Calculated properties

Pu2SOF2 [P-4m2] by PBEsol+U (remark: doubtful: it includes the strain energy of another functional's geometry) → energy of mixing ΔE_mix (reference states: PuOF and PuSF, both in space group P4/nmm) 173.6 meV/atom